rev-vdW-DF2//r2SCAN+rVV10 gives the etch step (*Si)3CH + H(g) → (*Si)2CH2 + *Si• (H• breaking the C-Si back bond, from the C side) on H-covered 4H-SiC(000-1) with one adatom bound to each topmost C (0.98 nm² supercell) (remark: r2SCAN+rVV10 missed its lab check on barriers; a lower path may exist; on the hexagonally stacked one of this polytype's two terraces; semilocal DFT tends to lower or remove radicals' barriers) an activation barrier (from the adsorbed state) of 0.92 eV, a transition-state energy (relative to the separated reactants) of 0.83 eV, a reverse barrier of 0.61 eV and an overall barrier (largest rise from any state to a later one) of 0.92 eV.
r2SCAN+rVV10 gives the ligand transfer F* + SiCl2(CH3)2 → Cl* + SiFCl(CH3)2, which hands Cl to a top Al atom (originally bonded to 5 F) on α-AlF<sub>3</sub>(11-20) surface (surface unit cell of 1.39 nm²) (remark: this method missed its lab check on barriers) an activation barrier (from the adsorbed state) of 0.53 eV, a transition-state energy (relative to the separated reactants) of -0.65 eV and a reverse barrier (from the adsorbed products) of 0.47 eV.
HSE06-D3(BJ)//r2SCAN+rVV10 with a ωB97M-V cluster correction gives the etch step (*Ge)Ge(OH)3 + H2O(g) + NH3(g) → *GeH + Ge(OH)4(g) + NH3(g) (H2O breaking the last Ge-Ge back bond, with NH3 as the proton's relay; once the site has reacted with 2 H2O) on Ge(110) with a single hydrogen atom chemisorbed on each first-layer germanium atom (1.36 nm² supercell) (remark: r2SCAN+rVV10 missed its lab check on barriers) an activation barrier (from the adsorbed state) of 0.99 eV, a transition-state energy (relative to the separated reactants) of 0.07 eV and an overall barrier (largest rise from any state to a later one, desorption included) of 0.99 eV.
rev-vdW-DF2//r2SCAN+rVV10 predicts that the etch step (*Si)2(*SiBr)SiBr + H(g) → (*Si)(*SiBr)SiHBr + *Si• (H• breaking the Si-Si back bond) on Si(100)-(2×1), with one Br on each dimer atom (1.18 nm² cell) (remark: r2SCAN+rVV10 missed its lab check on barriers; semilocal DFT tends to lower or remove radicals' barriers; the saddle may be that of another motion) has an activation barrier (from the adsorbed state) of 0.03 eV, a transition-state energy (relative to the separated reactants) of -0.05 eV, a reverse barrier of 0.83 eV and an overall barrier (largest rise from any state to a later one) of 0.03 eV.
rev-vdW-DF2//r2SCAN+rVV10 gives the reaction O-H* + ZnMe2 → O-ZnMe* + CH4 (first ligand exchange) on hydroxylated m-HfO<sub>2</sub>(-111) with 2.3 terminal and 2.3 bridging OH per nm² (1.31 nm² surface cell) (remark: r2SCAN+rVV10 missed its lab check on barriers; the reference surface relaxed to a lower form) an activation barrier (from the adsorbed state) of 0.85 eV, a transition-state energy (relative to the separated reactants) of -0.05 eV, a reverse barrier (from the adsorbed products) of 1.32 eV and an overall barrier (largest rise from any state to a later one, desorption included) of 0.85 eV.
rev-vdW-DF2//r2SCAN+rVV10 gives the reaction Al-O-H* + SiCl4 → Al-O-SiCl3* + HCl (next cycle's ligand exchange; following O-H* + AlMe3 → O-AlMe2* + CH4 and then O-AlMe2* + H2O → O-AlMe(OH)* + CH4 and then O-AlMe(OH)* + H2O → O-Al(OH)2* + CH4; the grafted Al is bonded to one O and one OH of the surface) on SiO<sub>2</sub>(101) (α-cristobalite, 4.9 single silanols/nm²) (1.63 nm² surface cell) (remark: r2SCAN+rVV10 missed its lab check on barriers; a barrierless path may exist; the starting surface has a lower form) an activation barrier (from the adsorbed state) of 0.28 eV, a transition-state energy (relative to the separated reactants) of -0.18 eV, a reverse barrier (from the adsorbed products) of 0.81 eV and an overall barrier (largest rise from any state to a later one, desorption included) of 0.28 eV.
RPBE//r2SCAN+rVV10 predicts that the reaction PH3(g) → PH2* + H* (dissociative adsorption; PH2 goes to the Si atom and H to the Ge atom) at the two atoms of one dimer (bare Si and bare Ge) on clean, fully strained Si<sub>0.5</sub>Ge<sub>0.5</sub>(001)-2×1, lattice-matched in plane to Si (strain −2.0%) (surface cell area 2.36 nm²) (remark: r2SCAN+rVV10 missed its lab check on barriers; one random arrangement of the alloy) has an activation barrier (from the adsorbed state) of 0.87 eV, a transition-state energy (relative to the separated reactants) of 0.23 eV and a reverse barrier of 1.34 eV.
HSE06-D3(BJ)//r2SCAN+rVV10 predicts that the reaction SiH4(g) → SiH3* + H* (dissociative adsorption; SiH3 goes to the P atom and H to the In atom) at two top atoms that face each other across a trough (bare In and bare P) on clean InP(110) (1.47 nm² cell) (remark: r2SCAN+rVV10 missed its lab check on barriers) has an activation barrier (from the adsorbed state) of 0.32 eV, a transition-state energy (relative to the separated reactants) of -0.13 eV, a reverse barrier of 0.35 eV and an overall barrier (largest rise from any state to a later one) of 0.32 eV.
r2SCAN+rVV10 predicts that the etch step (*N)3SiF + HCl(g) → (*N)2SiClF + *NH (HCl breaking the Si-N back bond) on a-Si<sub>3</sub>N<sub>4</sub> (NH<sub>2</sub> areal density = 4.3 nm⁻², NH areal density = 4.3 nm⁻²) (site: Si, initial bonds: F 1.61 Å, N 1.74 Å, N 1.74 Å, N 1.75 Å, bond broken: 1.74 Å, cell area: 1.16 nm²) (remark: this method missed its lab check on barriers; a higher saddle may lie on the way; a proton is already shared or passed in the adsorbed state; its edge-sharing tetrahedra may be unusually reactive; one patch of a glass that a learned potential made; one site of one small amorphous model; the saddle covers only a later part of the step; the surface is metastable, as it has a lower form) has an activation barrier (from the adsorbed state) of 2.29 eV.
HSE06-D3(BJ)//r2SCAN+rVV10 gives the reaction O-H* + O-Sn(OMe)3* → (O)2Sn(OMe)2* + MeOH (later ligand exchange; following O-H* + Sn(OMe)4 → O-Sn(OMe)3* + MeOH; the grafted Sn is bonded to one O and one OH of the surface) on hydroxylated rutile-SnO<sub>2</sub>(110) carrying 4.7 terminal OH nm⁻² and 4.7 bridging OH nm⁻² (surface cell area 1.29 nm²) (remark: r2SCAN+rVV10 missed its lab check on barriers; a lower path may exist; sensitive to the slab's thickness; the starting surface has a lower form) an activation barrier of 0.53 eV, a reverse barrier (from the adsorbed products) of 0.36 eV and an overall barrier (largest rise from any state to a later one, desorption included) of 0.91 eV.
ωB97M-V//r2SCAN+rVV10 predicts that the reaction O-Ti(OtBu)3* + H2O → O-Ti(OH)(OtBu)2* + tBuOH (co-reactant's ligand exchange; following O-H* + Ti(OtBu)4 → O-Ti(OtBu)3* + tBuOH; the grafted Ti is bonded to one O and one OH of the surface) on hydroxylated anatase-phase TiO<sub>2</sub> (001), terminal OH site density 4.7 per nm² (surface cell area 1.28 nm²) (remark: r2SCAN+rVV10 missed its lab check on barriers) has an activation barrier (from the adsorbed state) of 0.45 eV, a transition-state energy (relative to the separated reactants) of -0.14 eV and a reverse barrier (from the adsorbed products) of 0.07 eV.
ωB97M-V//r2SCAN+rVV10 gives the ligand transfer F* + AlCl3 → Cl* + AlFCl2, which hands Cl to a top Al atom (originally bonded to 2 O and 2 F) on amorphous Al<sub>2</sub>O<sub>3</sub> with 7.2 F/nm² (surface unit cell of 1.11 nm²) (remark: r2SCAN+rVV10 missed its lab check on barriers; one patch of a glass that a learned potential made; the barrier may be largely the molecule's release from another site; the surface is metastable, as it has a lower form) an activation barrier (from the adsorbed state) of 0.85 eV, a transition-state energy (relative to the separated reactants) of -1.12 eV, a reverse barrier (from the adsorbed products) of 0.67 eV and an overall barrier (largest rise from any state to a later one, desorption included) of 1.95 eV.
RPBE//r2SCAN+rVV10 predicts that the etch step *Ga + *OH + HF(g) + HF(g) → *Ga-F + HF(g) + H2O(g) (HF turning OH into H2O, with a second HF as the proton's relay) on Ga<sub>2</sub>O<sub>3</sub>(010) (β phase) with a hydroxylated surface of 5.8 terminal and 5.8 bridging OH per square nanometre (1.37 nm² supercell) (remark: not checked against measurements; a higher saddle may lie on the way; the saddle covers only a later part of the step) has an activation barrier (from the adsorbed state) of 0.08 eV and a transition-state energy (relative to the separated reactants) of -0.76 eV.
r2SCAN+rVV10 gives the reaction Si-O + H2 → Si-H + H-O of one molecule with one Si-O bond in La<sub>2</sub>Si<sub>2</sub>O<sub>7</sub> in non-crystalline form (at one 1.64 Å bond selected for low product energy, attacked Si coordinated by 4 O, leaving O by 1 Si and 2 La, its other bonds at 96° and 108° to the breaking bond) (remark: barely checked against measurements; a learned potential made the glass; other bonds change too; probably about 0.2 eV too low, to judge by coupled cluster on molecules; the search is unsure in glasses with a metal; the highest of 3 saddles; includes the molecule's move from another atom, where it may react more easily; a higher saddle may lie on the way) an activation barrier (from the molecule's lowest state beside the bond) of 1.22 eV.